Compound, Space group, Theory, Modulus of rigidity [GPa], E [GPa]
Li4Ni3V3Sb2O16, No. 12, r2SCAN+U, 66, 166
double perovskite LiLa2MoO6, -, r2SCAN+U, 52, 133
Ca3MgO, No. 221, r²SCAN, 26, 66
La3Os2O10, No. 12, r²SCAN, 57, 150
Bi3B5O12, No. 62, r2SCAN+rVV10, 37, 95
PbHo5Te5, No. 12, r2SCAN+rVV10, 35, 86
FeZn15Sn16Sb16As16, P1, r2SCAN+rVV10, 30, 77
Ho2Pd2Pb, P4/mbm, r²SCAN, 32, 87